Calculations on NaCl-type TeYb with HSE06, corrected for spin-orbit coupling yield a calculated E_gap of 1.0 eV. Experiment gives it a band gap of 2.0 eV.